Simulation summary

When the Y3Si5/Si(001) interface, with segregated Hf is calculated with r²SCAN with HSE06 band edges (remark: this method failed a lab check: a barrier's change on adding atoms), the electron Schottky barrier is 0.259 eV and the hole Schottky barrier is 0.860 eV. When La2SiO5(010) [P2_1/c] deposited on Ca4P2O(001) [I4/mmm], coincidence cell 2 is calculated with r²SCAN+rVV10, the separation work is 0.978 J/m², the shortest film–substrate distance is 2.17 Å and the interface dipole potential step ΔV is -0.769 eV. We ran r²SCAN+rVV10 on Ca3BN3(110) [P4/mmm] deposited on SiO2(10-10) [P3_221] and found that its shortest film–substrate distance is 1.69 Å. When the SrxCa1−xZrO3 (x = 0.5)/KNbO3 heterojunction (substrate: Ba0.5Sr0.5TiO3(001)) is calculated with a dielectric-dependent hybrid + SOC (remark: this method failed a lab check: barrier for electrons), the conduction band discontinuity ΔE_c (positive if higher in KNbO3) is -2.58 eV.